DFT results

With r2SCAN, we obtain for a neutral Pd-on-Mg antisite in Mg2TiPd9 (P4/mmm) (48-atom cell) a mean outward shift of the defect site's first shell of neighbours of -0.011 Å and a largest shift of a host atom of 0.052 Å.
Calculations on Cl substituting for Se (next to 1 Nb and 2 Ti) in a sheet of Nb2TiSe6 (1 in 18) with r2SCAN+rVV10 yield a density of states within about 0.4 eV of the Fermi level of 0.363 states/eV per atom.
Calculations on the (010) face of Sc5AlN6 (scandium aluminum nitride) (Cmmm) (13.2 Å film) with vdW-DF3-opt2 (remark: doubtful: it includes the strain energy of another functional's geometry) yield a surface energy of 1.37 J/m2.
Calculations on the (0001) surface of SmOF (R-3m) (6.4 Å film) with r2SCAN yield a spin polarisation near the Fermi level of 100 % and a largest spin moment on one atom of 4.965 μB.
Calculations on a Sc dopant on an In site in corundum-type In2O3 (R-3c) (1 in 16) with r2SCAN+D3(BJ)-ATM yield a substitution energy of -4.88 eV.
With rSCAN, we obtain for Mg2BiPO6 (Cmcm) (remark: doubtful: it includes the strain energy of another functional's geometry) a formation energy of -2.56 eV/atom.
With r2SCAN, we obtain for a (111)-oriented Cr surface (Pm-3n) (5.5 Å film) (remark: doubtful) a mean distance to the nearest neighbour of 2.234 Å and a shortest distance between two atoms of 2.218 Å.
Calculations on V9W2 (C2/m) with PBEsol yield a computed band gap of 0.00 eV.
With r2SCAN, we obtain for a (100)-oriented AlB2P2As surface (C2) (5.1 Å film) an ionization potential of 5.21 eV.
Calculations on the (110) face of ScZr4N5 (scandium zirconium nitride) (I4/m) (20.3 Å film) with r2SCAN+SOC yield a density of states within about 0.2 eV of the Fermi level of 0.279 states/eV per atom.
Calculations on a Pb dopant on an In site (12-fold site) in Rh5In6 intermetallic (Immm) (8.33% Pb) with r2SCAN yield a density of states within about 0.4 eV of the Fermi level of 0.418 states/eV per atom.
Calculations on Ba3Rh3CuIr2Sn6 (F222) with SG4 (remark: doubtful: it includes the strain energy of another functional's geometry) yield an energy of mixing from BaRhIrSn2 and BaRhCuSn2 in the I-4m2 structure of 0.687 meV/atom.